First-principles data

- Ti₂NbZn (space group I4/mmm, No. 139), (100) slab, 7.9 Å film: DFT-HSE06 density of electronic states g(E) within roughly 0.2 eV on either side of the Fermi level 0.895 states/eV per atom
- V8Co (space group I4/mmm): DFT (LDA) density of electronic states g(E) within roughly 0.2 eV on either side of the Fermi level 1.149 states/eV per atom
- Ti4RuCoCu2 (space group P4mm), (110) surface, 6.5 Å film: DFT-PBEsol density of electronic states g(E) within roughly 0.2 eV on either side of the Fermi level 0.986 states/eV per atom, DOS spin polarization near EF -4.31 %, largest on-site spin moment 0.492 Bohr magnetons
- PdNiSb (space group F4̄3m, No. 216), (110) slab, 10.4 Å film: HISS density of electronic states g(E) within roughly 0.2 eV on either side of the Fermi level 0.415 states/eV per atom
- Nb₄AgSnC₂ (space group P6̄m2, No. 187), (112̄0) slab, 7.9 Å film: DFT-r2SCAN density of electronic states g(E) within roughly 0.2 eV on either side of the Fermi level 0.565 states/eV per atom
- Rh₂PdZn₃ (space group P4/mmm, No. 123), (110) slab, 8.4 Å film: DFT-HSE06 (remark: doubtful) density of electronic states g(E) within roughly 0.2 eV on either side of the Fermi level 0.366 states/eV per atom
- HfNb₂N (space group P4/nmm, No. 129), (100) slab, 6.5 Å film: mBEEF density of electronic states g(E) within roughly 0.2 eV on either side of the Fermi level 0.898 states/eV per atom
- L12 VRh₃, (111) slab, 6.5 Å film: MVS density of electronic states g(E) within roughly 0.2 eV on either side of the Fermi level 1.111 states/eV per atom
- BaMg₃ (space group Fm3̄m, No. 225), (110) slab, 11.0 Å film: r2SCAN+SOC density of electronic states g(E) within roughly 0.2 eV on either side of the Fermi level 0.769 states/eV per atom
- SrHfB2C2 (space group P-3m1), (11-20) surface, 7.4 Å film: DFT-PBEsol density of electronic states g(E) within roughly 0.2 eV on either side of the Fermi level 0.405 states/eV per atom
- BaAg₂Bi₂ (space group P4/nmm, No. 129): optB88-vdW density of electronic states g(E) within roughly 0.2 eV on either side of the Fermi level 0.341 states/eV per atom
- CrFeSb₄ (space group P2/m, No. 10), (110) slab, 8.3 Å film: DFT-HSE06 density of electronic states g(E) within roughly 0.2 eV on either side of the Fermi level 0.135 states/eV per atom, DOS spin polarization near EF 53.27 %, largest on-site spin moment 3.755 Bohr magnetons
- Hf₄Ru₃Ir (space group I4/mmm, No. 139): DFT (LDA) density of electronic states g(E) within roughly 0.2 eV on either side of the Fermi level 0.581 states/eV per atom
- VFePtPd (space group I-4m2), (100) surface, 3.8 Å film: HSE12s density of electronic states g(E) within roughly 0.2 eV on either side of the Fermi level 0.354 states/eV per atom, DOS spin polarization near EF -14.52 %, largest on-site spin moment 3.702 Bohr magnetons
- SrMg2PtIn (space group I4mm), (100) surface, 10.9 Å film: DFT-PBEsol density of electronic states g(E) within roughly 0.2 eV on either side of the Fermi level 0.557 states/eV per atom
- LaNbPO (space group P4/nmm, No. 129): DFT-PBEsol density of electronic states g(E) within roughly 0.2 eV on either side of the Fermi level 0.466 states/eV per atom
- V₂MoS₆ (space group C2/m, No. 12), 2D slab, 1 layer: vdW-DF2 density of electronic states g(E) within roughly 0.2 eV on either side of the Fermi level 0.423 states/eV per atom
- NaPoSe₂ (space group I4₁/amd, No. 141), (101) slab, 10.7 Å film: EV93 density of electronic states g(E) within roughly 0.2 eV on either side of the Fermi level 0.166 states/eV per atom
- AgIn₅ (space group P4/mmm, No. 123), (110) slab, 6.9 Å film: DFT-r2SCAN (remark: doubtful) density of electronic states g(E) within roughly 0.2 eV on either side of the Fermi level 0.290 states/eV per atom
- RhCoZnSn (space group F4̄3m, No. 216), (110) slab, 4.3 Å film: DFT-PBEsol density of electronic states g(E) within roughly 0.2 eV on either side of the Fermi level 1.163 states/eV per atom, DOS spin polarization near EF -60.07 %, largest on-site spin moment 0.998 Bohr magnetons
- C14 Laves phase CaCd₂, (101̄0) slab, 15.4 Å film: r2SCAN+SOC density of electronic states g(E) within roughly 0.2 eV on either side of the Fermi level 0.509 states/eV per atom
- TaWSi4 (space group P4/mmm): DFT-HSE06 density of electronic states g(E) within roughly 0.2 eV on either side of the Fermi level 0.172 states/eV per atom
- MgCoAs (space group Pnma, No. 62), (010) slab, 9.8 Å film: DFT-HSE06 density of electronic states g(E) within roughly 0.2 eV on either side of the Fermi level 0.402 states/eV per atom
- Sc₃Ir₂Zn (space group P4/mmm, No. 123), (110) slab, 6.7 Å film: SG4 (remark: doubtful) density of electronic states g(E) within roughly 0.2 eV on either side of the Fermi level 0.727 states/eV per atom